Calculated properties

At the r2SCAN+rVV10 level, the etch step (*Ge)Ge(OH)3 + H2O(g) → *GeH + Ge(OH)4(g) (H2O breaking the last Ge-Ge back bond; once the site has reacted with 2 H2O) on hydrogen-passivated Ge(100)-2×1 surface with one hydrogen atom on each dimer atom (1.28 nm² surface cell) (remark: may include the relief of strain in an etched pit) shows a length of the newly formed Ge–H bond in the product of 1.54 Å.